Ru₈Si₉Ge₃ (space group C2, No. 5) / r2SCAN / mean distance from Ge to its 2 nearest neighbours: 2.399 Å / mean distance from Si to its 2 nearest neighbours: 2.361 Å